| crystal | space group | case | method | result |
|---|---|---|---|---|
| MgAl₂S₄ | P4̄2m, no. 111 | - | PET-MAD-S 1.6+D3(BJ) (machine-learned potential) | E_form -1.45 eV/atom |
| NaZr₂BiTe₂ | R3̄m, no. 166 | under 3 GPa | LDA | DOS near EF (about ±0.2 eV) 0.419 states/eV per atom |
| BeHg3S4 | P-43m | - | HSE06 | E_form -0.44 eV/atom |
| GaB2As3 | Imm2 | - | rVV10 | E_form 0.04 eV/atom |